Simulation summary

Crystal, Symmetry, Case, Method, Cell volume per atom [Å³ per atom]
Ga6Al2P7As, P3m1, +0.75% biaxial strain in the (0001) plane, DFT-PBEsol, 20.7